## HgCdS<sub>2</sub> [P3m1, no. 156]
HSE06 results
calculated band gap E<sub>g</sub>: 1.2 eV

## AgYS<sub>2</sub> [I4<sub>1</sub>md, no. 109]
PBE results
mean atomic volume: 22 Å³ per atom

## U4BC3 [C2/m]
r2SCAN results
site magnetic moment (max.): 0.85 Bohr magnetons
magnetization: 0.00 T
Fermi-level spin polarization magnitude: 0.0 %
energy advantage of parallel spin alignment over the best alternative arrangement: -29.1 meV per magnetic atom

## Rb6Mn7F20 [C2/m]
r2SCAN+U results
magnetic moment: 0.0 μB/atom

## Mg<sub>5</sub>Al<sub>2</sub>Po<sub>3</sub>Se<sub>5</sub> [Cm, no. 8]
r2SCAN+rVV10 results
energy relative to competing phases: 94 meV per atom

## Mg<sub>7</sub>Bi [P-6m2, no. 187]
r2SCAN+rVV10 results
volumetric mass density: 3.39 g/cm3
energy relative to competing phases: 61 meV per atom
atomization energy per atom: 1.94 eV atom⁻¹
D(E<sub>F</sub>): 0.38 per eV per atom

## Li<sub>2</sub>PdPb [Fm-3m, no. 225]
r2SCAN results
magnetic moment: 0.0 μB/atom

## CrTi<sub>2</sub>O<sub>6</sub> [C2/m, no. 12], transition: Curie
r2SCAN+U fit to orders, mean field results
T<sub>C</sub>^MFA (total-energy mapping): 177 K

## Ge2SiO6 [C2]
PBE results
calculated band gap E<sub>g</sub>: 3.8 eV

## LiMnF<sub>3</sub> [Pm-3m, no. 221]
r2SCAN+U results
mean atomic volume: 9 Å³ per atom

## BaPd<sub>4</sub>Ge<sub>4</sub> [I422, no. 97]
r2SCAN results
volumetric mass density: 7.77 g/cm3
energy relative to competing phases: 94 meV per atom
atomization energy per atom: 4.26 eV atom⁻¹
D(E<sub>F</sub>): 0.27 per eV per atom

## MnCrSe<sub>2</sub> [Pnnm, no. 58]
r2SCAN results
remark: the magnetic order is undecided
site magnetic moment (max.): 4.36 Bohr magnetons
magnetization: 0.15 T
Fermi-level spin polarization magnitude: 100 %
energy advantage of parallel spin alignment over the best alternative arrangement: -83 meV per magnetic atom

## VReTcP [I-4, no. 82]
r2SCAN results
E<sub>f</sub>: -0.5 eV atom⁻¹

## LaCo<sub>2</sub> [R3m, no. 160]
r2SCAN results
volumetric mass density: 8.49 g/cm3
atomization energy per atom: 4.39 eV atom⁻¹
D(E<sub>F</sub>): 0.53 per eV per atom

## Mn<sub>2</sub>CrHf<sub>2</sub>N<sub>5</sub> [Cmc2<sub>1</sub>, no. 36]
r2SCAN+rVV10 results
volumetric mass density: 8.51 g/cm3
energy relative to competing phases: 48 meV per atom
atomization energy per atom: 6.06 eV atom⁻¹

## Li<sub>2</sub>AlBS<sub>4</sub> [Pc, no. 7]
PBE results
magnetic moment: 0.0 μB/atom